Calculated properties

| Crystal | Symmetry | Theory | Theoretical bandgap energy [eV] |
|---|---|---|---|
| Ni2RuAl2Te | P4/nmm | r²SCAN | 0.0 |